Calculated properties

Hf3Se2Te4 (P3m1), on the lattice of Ti3Se2Te4 by PBE+D3(BJ) → density of states N(E) averaged over approximately EF ± 0.2 eV 0.332 states/eV per atom
Cd4SiS6 (No. 9), +1.5% shear strain between [010] and [001] by PET-OMat-S (machine-learned potential) → strain-induced change in total energy 0.333 meV atom⁻¹, stress in shear 0.288 GPa